Computed values

Q: What does PBE give for rhombohedral Nb5C2N3 [R-3m] (biaxially strained by +1% in the (10-10) plane)?
A: The strain energy is 3.461 meV atom⁻¹ and the ⟨σ∥⟩ (tension positive) is 5.181 GPa.